According to DFT (r2SCAN), P-site N in AlGa3P4 [P-43m] (ordered alloy) has a Bader charge of the N atom in charge state 0 of -1.76 e. According to RPBE on rescaled rev-vdW-DF2 geometries, Nb at one Si site 5.4 Å deep in the Si-terminated C49-TiSi2(021) slab (axes a < c < b) (remark: the same calculation in rev-vdW-DF2 missed its lab check on pure metals; the real surface would probably be partly covered by its own adatoms) has a Nb-for-Si substitution energy vs. solid niobium and silicon of 1.18 eV. At the DFT (r2SCAN) level, a Ga atom (neighbours O at 1.82, 1.88 and 1.94 Å; H at 1.60 Å; nearest metal Zn at 3.15 Å; 1.6 Å from the defect) at an O vacancy holding one H (charge +1; as H on metal; the missing O was bonded to 1 In, 1 Ga and 1 Zn; nearest metals Ga at 1.8 Å, Zn at 2.3 Å, In at 2.6 Å, Ga at 3.2 Å and Zn at 3.3 Å) in amorphous mixed oxide of indium, gallium and zinc in the atomic proportions 1:2:1 (remark: not checked against measurements; a learned potential made the glass; without the cell's charged background, about 0.2 eV higher per unit of positive charge; with the core hole its sign may differ) shows an initial-state ΔBE(Ga 1s) vs. the Ga mean in the defect-free film of 0.36 eV and an initial-state ΔBE(Ga 1s) vs. the same atom without the defect of 0.19 eV. At the PBEsol (partly with r²SCAN force constants) + T-matrix level, Zn-site Mn in GaInO4Zn [R3m] (ordered structure, charge state +1, 4 unpaired electrons) (remark: not checked against measurements; the defect's scattering is probably a little low; a charged defect's resonance can depend on the cell's size; leaves out scattering by the defect's spin or reorientation; the real, disordered material conducts heat much less well) shows a minimum resonant phonon-scattering frequency, sharp or broad, from the phase shifts δ(ω) of 2.9 THz. At the r²SCAN+rVV10 level, the HCOOH adsorption complex on clean Cu(100) (coverage 0.99 × 10¹⁴ cm⁻², molecular state) shows a shortest interfacial O-Cu bond, adsorbate O to substrate Cu of 2.08 Å, a largest change in C–O bond distance upon adsorption of -0.035 Å, a largest change in O–H bond distance upon adsorption of 0.026 Å and a largest change in C–H bond distance upon adsorption of -0.003 Å. At the r²SCAN+rVV10//rev-vdW-DF2 level, OH/Ir(211) with 1.6 EtCp nm⁻² preadsorbed (cell cross-section 1.82 nm^2) (remark: the same calculation in rev-vdW-DF2 missed its lab check on clean surfaces) shows a formation energy (reference species: H2O(g), H2(g)) of -0.75 eV. At the DFT (r2SCAN) level, GaSb [F-43m] (in biaxial tension in (111), equal strains in the plane, free along its normal) shows an ε⊥ at biaxial strain ε∥ = 24% of -8.5 % and an ε⊥ at biaxial strain ε∥ = 26% of -9.1 %. At the r²SCAN+rVV10 level, the reaction Ga-O + HBr → Ga-Br + H-O of one molecule with one Ga-O bond in amorphous-phase Ga2O3 (in the product state for one representative 2.01 Å Ga–O bond, attacked Ga initially coordinated by 6 O, leaving O by 3 Ga at 107° and 131° to that bond) (remark: a learned potential made the glass; other bonds change too; the molecule falls apart with no barrier) shows a Ga···O separation of the attacked centre and the leaving atom of 3.58 Å, a r(Ga_attacked–Br_molecule) of 2.43 Å, a distance between the Br of the molecule and the transferred H of 2.44 Å and a distance of the transferred hydrogen atom from the leaving oxygen atom of 0.98 Å. At the RPBE//rev-vdW-DF2 level, the reaction Al(CH3CH(CH2)CH3)2Cl* → Al(CH3CH(CH2)CH3)2* + Cl* on Al-terminated NiAl(100) shows an intrinsic activation energy of the surface step, from the adsorbed reactant of 0.15 eV and an apparent activation barrier, referenced to the gas-phase reactant of -0.57 eV. At the HSE06 on r²SCAN geometries level, interstitial Ni in amorphous ZnSnO3 (total charge +2, sample mean over the set of cells) (remark: not checked against measurements; a learned potential made the glass; a lower path may be missing) shows an energy barrier to migrate 10 Å from the most stable site of 2.04 eV. At the hybrid DFT (HSE06) level, a complex of Al-site Ti and N-site O in wurtzite AlN (charge -1, spin 3/2, about C1 symmetry, nucleus: Al with 4 N at 1.87 to 1.90 Å, 5.3 Å from the atom with the most spin) (remark: the isotropic part lacks core polarization) shows a smallest-magnitude principal value of the ²⁷Al hyperfine tensor of 7.71 MHz, a principal ²⁷Al hyperfine coupling of second-largest magnitude of 7.82 MHz and an aluminum-27 A-tensor principal value with the largest magnitude of 9.30 MHz. At the hybrid DFT (HSE06) level, Al-site Cr in AlGaSb2 [P-4m2] (ordered alloy) shows a closest chromium–antimony distance, charge state -2 of 2.67 Å and a Δr(Cr) from the lattice site, q = -2 of 0.01 Å.